Calculated properties

## trigonal RuCd$_2$C$_6$N$_6$ (P-31m)
DD-RSH-CAM results
theoretical widest gap near the Fermi level: 5.726 eV
theoretical gap between filled and empty levels: 5.726 eV

## W2Ir9Pd (P4/mmm), neutral Ir-on-W antisite, 48-atom cell, from the pure elements
PBEsol results
formation energy: 1.7 eV

## body-centered cubic Au, point defect Cr$_{Au}$, 6.25% Cr doping
PBEsol+DMFT results
largest lasting moment of a d shell in the paramagnet: 4.411 μB
largest instantaneous moment of a d shell: 4.483 μB

## orthorhombic plutonium osmium boride (PuOsB$_2$) (Pnma)
HSE06 results
density of states within about 0.4 eV of the Fermi level: 0.196 states/eV per atom
spin polarisation near the Fermi level: 28.73 %
largest spin moment on one atom: 4.150 μB

## hexagonal ZrTaW$_4$ intermetallic (P6$_3$mc)
rMS-RPBEl results
density of states within about 0.4 eV of the Fermi level: 0.604 states/eV per atom

## Cu5S4 (I-42m), neutral Cu vacancy (site 1 of 3), 36-atom cell
PBEsol results
mean outward shift of the defect site's first shell of neighbours: -0.053 Å
largest shift of a host atom: 0.096 Å

## monoclinic vanadium tin platinum sulfide (VSn$_2$PtS$_8$) (Cm), 2D sheet, 1-layer-thick film
r2SCAN+D3(BJ) results
largest spin moment on one atom: 1.147 μB

## ordered GaSe$_{0.5}$S$_{0.5}$, 2D sheet
LDA results
electron affinity: 4.1 eV

## hexagonal ZrNi$_2$Zn$_3$ intermetallic (P6/mmm), neutral point defect Ni$_{Zn}$, 36-atom simulation cell, with respect to the elemental phases
r2SCAN results
formation energy: 0.3 eV

## NbMo3Al2C2 (P3m1), neutral C vacancy (next to 6 Mo), 32-atom cell
PBEsol results
density of states within about 0.4 eV of the Fermi level: 0.461 states/eV per atom

## tetragonal ruthenium platinum oxide (RuPtO$_4$) (I4$_1$md), neutral point defect V$_{Ru}$, 24-atom simulation cell
LDA results
density of states within about 0.4 eV of the Fermi level: 0.517 states/eV per atom

## tetragonal magnesium cadmium mercury telluride (Mg$_2$Cd$_3$HgTe$_6$) (P-4m2), point defect Bi$_{Mg}$, 1/8 substitution
r2SCAN results
remark: doubtful
substitution energy: 3.1 eV

## Co2FeSi (Fm-3m), Ga substituting for Fe, 1 in 8
PBEsol results
substitution energy: -0.2 eV

## TaVMo (P4/nmm), (100) surface, 7.8 Å film
MACE-MPA-0 (machine-learned potential) results
surface energy: 3.0 J/m2

## trigonal molybdenum tin sulfide (Mo$_2$SnS$_6$) (P3m1), neutral point defect V$_{S}$ (site 4 of 6), 36-atom simulation cell
r2SCAN+rVV10 results
remark: doubtful
net spin moment of the cell: 0.125 μB
largest spin moment on one atom: 0.043 μB

## IrNi3Ge2 (Pmc21), Si substituting for Ge (next to 4 Ir and 5 Ni), 1 in 8
HSE06 results
density of states within about 0.4 eV of the Fermi level: 0.214 states/eV per atom

## Fe2Rh4Pt3 (C2/m)
LDA results
remark: not the ground state
density of states within about 0.4 eV of the Fermi level: 1.323 states/eV per atom
spin polarisation near the Fermi level: 4.60 %
largest spin moment on one atom: 2.674 μB

## trigonal Ru$_3$Rh$_4$Co$_7$ intermetallic (P3m1), point defect Cu$_{Rh}$ (site 4 of 4), 25% Cu doping
MGGAC results
density of states within about 0.4 eV of the Fermi level: 0.992 states/eV per atom
spin polarisation near the Fermi level: -22.16 %
net spin moment of the cell: 14.24 μB
largest spin moment on one atom: 2.047 μB

## BaPtGa (P213)
PET-OMat-S (machine-learned potential) results
bulk modulus: 51 GPa

## cubic scandium zirconium sulfide (Sc$_6$ZrS$_8$) (Fm-3m), point defect Se$_{S}$ (6-fold site), 1/32 substitution
PBEsol results
density of states within about 0.4 eV of the Fermi level: 0.500 states/eV per atom

## trigonal Hf$_2$Ni$_3$CuAl$_2$ intermetallic (P3m1), (11-20) surface, 10.2 Å slab
PBEsol results
work function: 4.5 eV

## orthorhombic scandium indium aluminum nitride (Sc$_4$InAlN$_6$) (Pmm2), point defect Pb$_{In}$, 1/4 substitution
HSE06 results
substitution energy: 3.2 eV

## tetragonal Nb$_2$RhCo intermetallic (P4/mmm)
PBEsol results
theoretical band gap: 0.0 eV

## fluorite NpO$_2$, (110) surface, 3.8 Å slab
r2SCAN+SOC results
ionization energy: 3.7 eV

## orthorhombic CaZrO$_3$ (Pnma), point defect Ta$_{Ca}$, 1/8 substitution
r2SCAN results
remark: doubtful: the result may have an error that comes from the set-up or the analysis
mean distance from the doped site to its 8 nearest neighbours: 2.428 Å

## monoclinic Zr$_3$C$_2$O (C2/m)
SevenNet-0 (machine-learned potential) results
shear modulus (Hill average): 103.3 GPa
Young's modulus (Hill average): 267.0 GPa
Poisson's ratio (Hill average): 0.293
longitudinal speed of sound in a polycrystal: 7.243 km/s
transverse speed of sound in a polycrystal: 3.920 km/s
elastic Debye temperature: 555.0 K

## monoclinic InSbSe (Cm), 2D sheet, 2 ML
PBEsol+D3(BJ) results
theoretical band gap: 0.9 eV

## tetragonal Mg$_2$YPd$_5$ intermetallic (I4/mmm), point defect Pb$_{Mg}$, 1/8 substitution
GAM results
density of states within about 0.4 eV of the Fermi level: 0.364 states/eV per atom

## tetragonal TaAu$_2$Cu intermetallic (P4/mmm), neutral point defect Au$_{Ta}$, 32-atom simulation cell, with respect to the elemental phases
r2SCAN results
formation energy: 0.8 eV

## Mg5LaAg4 (P4/mmm), neutral Ag interstitial, 40-atom cell, from the pure elements
MS-PBEl results
remark: doubtful: it includes the strain energy of another functional's geometry
formation energy: 0.7 eV

## Mg2Ni10As3P (C2)
r2SCAN results
formation energy: -0.3 eV/atom

## tetragonal Pd$_3$Cu$_2$ intermetallic (P4/mmm), (101) surface, 10.8 Å slab
optB88-vdW results
remark: doubtful: it includes the strain energy of another functional's geometry
surface energy: 1.9 J/m2